Compound & System & Theory & Remark & Ru 3d5/2 binding energy shift relative to the substrate peak [eV] & Initial-state contribution to the substrate-referenced ruthenium 3d5/2 binding-energy shift [eV] & Final-state component of the Ru 3d5/2 CLS (referenced to the substrate line) [eV] \\
\hline
clean (110)-oriented RuAl surface & surface Ru atom (bonded to 6 Al and 4 Ru, and to 2 F of the adsorbate; 0.1 Å above the adsorbate-free surface's top heavy atom) beside reacted hexafluorobutadiene (split into 3 × F (on Al and Ru) and C4F3 (on Al and Ru)), adsorbed at a surface density of 1.00 × 10¹⁴ per cm² & r2SCAN ΔSCF on r2SCAN+rVV10 geometries & its lab check passed, but had no case like this; other products may be lower & 0.08 & 0.26 & -0.18 \\